Simulation summary

formula; symmetry; system; theory; remark; specific surface energy [J/m²]
WMnFeAl; F-43m, #216; (110)-oriented surface, 8.2 Å thick film; MACE-MPA-0 (machine-learned potential); -; 2.3
SrAg2Te2; P-3m1, #164; (10-11)-oriented surface, 10.6 Å thick film; r2SCAN+SOC; doubtful: it includes the strain energy of another functional's geometry; 0.2
V3PdCu; I4mm, #107; (110)-oriented surface, 8.5 Å thick film; PBEsol; -; 2.4
MnNiGe; Pnma, #62; (001)-oriented surface, 14.0 Å thick film; PET-OMat-S (machine-learned potential); -; 1.7
La2PdCuGe2; P-6m2, #187; (11-20)-oriented surface, 8.6 Å thick film; LDA; doubtful: it includes the strain energy of another functional's geometry; 1.4
Rb2Pd3S4; Fddd; (010) surface, 8.0 Å film; MACE-MPA-0 (machine-learned potential); -; 0.7
FeSb2; Pnnm, #58; (010)-oriented surface, 16.1 Å thick film; PBEsol; -; 1.2
Cs4RuO4; I4/m, #87; (100)-oriented surface, 17.0 Å thick film; r2SCAN; not the ground state; 0.4
Co2AgAl; P-6m2; (11-20) surface, 8.0 Å film; EAM (force field); -; 1.4
In2GaPSb2; I-4m2, #119; (100)-oriented surface, 4.4 Å thick film; HSE06; doubtful: it includes the strain energy of another functional's geometry; 0.4
SrIn2Bi; Pmmn, #59; (100)-oriented surface, 4.9 Å thick film; PBEsol; -; 0.5
BaPd2P4; I4/mmm; (100) surface, 3.4 Å film; PET-OMat-S (machine-learned potential); -; 0.7
NiAl5; P-3m1, #164; (11-20)-oriented surface, 8.4 Å thick film; MACE-MPA-0 (machine-learned potential); -; 1.1
ScPd5Ag2; I4/mmm, #139; (100)-oriented surface, 8.0 Å thick film; WC; doubtful: it includes the strain energy of another functional's geometry; 1.7
CaMgAu2; R-3m; (11-20) surface, 11.6 Å film; PET-OMAD-S (machine-learned potential); -; 0.8
MoRh3Zn2; P4/mmm, #123; (101)-oriented surface, 10.9 Å thick film; PET-OMat-S (machine-learned potential); -; 2.0
AuAl; P4/nmm, #129; (001)-oriented surface, 15.8 Å thick film; PBEsol; -; 1.1
RuPdP; F-43m, #216; (110)-oriented surface, 7.8 Å thick film; MACE-MPA-0 (machine-learned potential); -; 1.3
RbSbS2; P-1, #2; (001)-oriented surface, 11.5 Å thick film; vdW-DF-cx; doubtful: it includes the strain energy of another functional's geometry; 0.3
L21 YAu2In; -; (110)-oriented surface, 9.7 Å thick film; r2SCAN; -; 1.0
Zr3PtNi2Zn3; P-62m, #189; (10-10)-oriented surface, 18.0 Å thick film; r2SCAN; -; 2.2
Pd5Se; C2/m, #12; (100)-oriented surface, 15.4 Å thick film; r2SCAN; -; 1.3
Cd3ZnS2Te2; P3m1, #156; (11-20)-oriented surface, 4.3 Å thick film; PBEsol; -; 0.2
NdCoSb2; P4/nmm, #129; (100)-oriented surface, 4.3 Å thick film; PBEsol; -; 0.8